{"compound": "La3Ni", "space_group": "Pnma", "method": "r²SCAN", "mean Bader basin volume V_Bader of La [Å3]": 31.9, "mean Bader basin volume V_Bader of Ni [Å3]": 26.3}
{"compound": "GaIn5S6", "space_group": "P21/m, #11", "method": "HSE", "computed smallest valence-to-conduction band separation at the same k-point [eV]": 1.64, "computed energy gap including spin-orbit interaction [eV]": 1.61}